First-principles data

W (space group Im-3m), in uniaxial strain normal to (110), lateral lattice held by r²SCAN → d(W–W) (most elongated W–W bond, tensile strain ε = 15%) 3.023 angstrom, d(W–W) (most elongated W–W bond, tensile strain ε = 18%) 3.081 angstrom, d(W–W) (most elongated W–W bond, tensile strain ε = 21%) 3.138 angstrom